| compound | symmetry | case | method | remark | result | expt. |
|---|---|---|---|---|---|---|
| Al2 Ni2 Y1 | I4/mmm, No. 139 | - | r2SCAN+rVV10 | - | N(E) within ~0.2 eV of E$_F$ 0.620 states/eV per atom | - |
| GeSiO4 | P-421m | (001) surface, 5.6 Å film | DFT-r2SCAN | - | valence band maximum below the vacuum level 8.4 eV | - |
| Al4 Cu1 | R$\bar{3}$m, No. 166 | (10$\bar{1}$1) surface, 4.9 Å film | DFT-PBEsol | - | E$_{surf}$ 1.0 J/m2 | - |
| TiPt4S4Se6 | P3m1 | neutral Pt-on-Se antisite (site 3 of 6), 45-atom cell, from the pure elements | vdW-DF-cx | doubtful: it includes the strain energy of another functional's geometry | defect formation energy 0.9 eV | - |
| Nb2VNi | Ama2 | - | optB88-vdW | doubtful: it includes the strain energy of another functional's geometry | ΔE$_{mix}$ vs. Pm$\bar{3}$n V$_3$Ni and Pm$\bar{3}$n Nb$_3$Ni 37.24 meV/atom | - |
| At1 Ba2 N2 | C2/c, No. 15 | (010) surface, 4.4 Å film | DFT-PBEsol | doubtful | N(E) within ~0.2 eV of E$_F$ 0.459 states/eV per atom | - |
| Pd7 Ti1 | I4/mmm, No. 139 | (100) surface, 9.7 Å film | optB88-vdW | - | N(E) within ~0.2 eV of E$_F$ 0.768 states/eV per atom | - |
| ferropseudobrookite (iron dititanate) | - | (001) surface, 20.0 Å film | r2SCAN+rVV10 | - | EA 3.5 eV | - |
| Ni1 Ru1 Y2 | P4/mmm, No. 123 | substitutional La on the Y site (La$_\text{Y}$), 1 in 16 | r2SCAN+rVV10+SOC | - | N(E) within ~0.4 eV of E$_F$ 0.445 states/eV per atom | - |
| Al3 Ru2 Zn1 | P4/mmm, No. 123 | (110) surface, 8.8 Å film | DFT (LDA) | doubtful: it includes the strain energy of another functional's geometry | E$_{surf}$ 1.9 J/m2 | - |
| NiAs-type barium oxide | P6$_3$/mmc, No. 194 | substitutional Gd on the Ba site (Gd$_\text{Ba}$), 1 in 18 | DFT-HSE06 | doubtful | substitution energy E$_{sub}$ -0.2 eV | - |
| Co1 Ir1 Ti4 | P4/mmm, No. 123 | - | DFT-PBEsol | - | formation energy -0.5 eV atom⁻¹ | - |
| Ni2AuIn | P4/mmm | neutral In-on-Au antisite, 32-atom cell, from the pure elements | AM05 | doubtful: it includes the strain energy of another functional's geometry | defect formation energy 0.1 eV | - |
| Y2Pt4Ge3Si | P-4m2 | neutral Si-on-Pt antisite (site 2 of 3), 30-atom cell, from the pure elements | MACE-MPA-0 (machine-learned potential) | - | defect formation energy 1.2 eV | - |
| In1 Mg1 Pt1 | I4mm, No. 107 | (100) surface, 12.1 Å film | DFT (LDA) | - | WF 4.2 eV | - |
| δ-Al$_3$Ni$_2$ | P$\bar{3}$m1, No. 164 | - | PET-OMat-S (machine-learned potential) | - | formation energy -0.6 eV atom⁻¹ | formation enthalpy = -67.5 kcal/mol, or -0.585 eV/atom (298 K) |